bare α-quartz SiO2(0001), dangling bonds closed as Si–O–Si bridges, etch step (*O)3SiF + HF(g) + NH3(g) → (*O)2SiF2 + *OH + NH3(g) (HF breaking the Si-O back bond, with NH3 as the proton's relay; once the site has reacted with 1 HF), 1.44 nm² surface cell by rev-vdW-DF2//r2SCAN+rVV10 (remark: r2SCAN+rVV10 missed its lab check on barriers) -> barrier height ΔE‡ above the adsorbed pre-reaction complex 0.22 eV, barrier height relative to the separated reactants -0.76 eV, reverse barrier height (from an intermediate state) 0.11 eV, largest forward energy span between any two states of the reaction profile, including desorption 0.72 eV